Simulation summary

With DFT-r2SCAN, we obtain for Si_Ga defect close to the pseudomorphic Al$_{0.25}$Ga$_{0.75}$N-on-GaN(0001) interface (4.2 Å into the Al0.25Ga0.75N from interface 1, the Ga face, (0001), of GaN against Al0.25Ga0.75N) (remark: one site in one model; shallow levels aren't counted) a stable charge across the gap of GaN of 1 e. Calculations on a Ga dangling bond (backed by three N) with Zn in place of the Ga near the interface of Al2SiO5 on GaN(0001) (0.8 Å into the GaN from interface 1, the Ga face, (0001), of GaN against Al2SiO5) with DFT-HSE06 (remark: one site in one model; shallow levels aren't counted) yield a stable charge across the gap of GaN of 0.00 e. With DFT-r2SCAN, we obtain for a two-Si-coordinated N dangling bond with extra H near the interface of Si$_3$N$_4$ and the polar faces of GaN (5.3 Å into the amorphous Si3N4 from interface 1, the Ga face, (0001), of GaN against Si3N4) (remark: one site in one model; shallow levels aren't counted; a lower structure may be missing; a form with H as a separate proton is probably lower) a stable charge across the gap of GaN of 0.00 e.